DFT results

When Ge3 Ni3 Si1 in Cm is calculated with RPA@r²SCAN, the ΔH_mix relative to Ni3Si4 (R-3m) and Ni3Ge4 (R-3m) is -3.747 meV per atom.

When Ge2 Ni3 Si2 in Cm is calculated with DFT (LDA) (remark: doubtful: it includes the strain energy of another functional's geometry), the ΔH_mix relative to Ni3Si4 (R-3m) and Ni3Ge4 (R-3m) is 23.02 meV per atom.